Computed values

one-shot HSE06 on r2SCAN+rVV10 orbitals and geometries gives a substrate-free HfO₂ film 5 cation layers thick, cut parallel to the (111) plane of the monoclinic P21/c crystal (49 Å² surface cell, 4 × (one O swapped for 2 F) on each of the top and bottom faces) (remark: this method missed its lab check; the k-mesh can miss a band edge) an ionisation energy (from the bulk band edge, mean of both faces) of 10.70 eV. one-shot HSE06 on r2SCAN+rVV10 orbitals and geometries gives a freestanding ZrO₂ membrane with (110) faces and 8 cation layers, derived from the polar oIII polymorph (Pca2_1) (polar axis along c, 3 O replaced by NH on each surface per 37 Å² cell) (remark: this method missed its lab check; sensitive to the arrangement of H; the k-mesh can miss a band edge) an ionisation energy (from the bulk band edge, face with the higher vacuum level) of 6.80 eV and an ionisation energy (from the bulk band edge, face with the lower vacuum level) of 6.34 eV.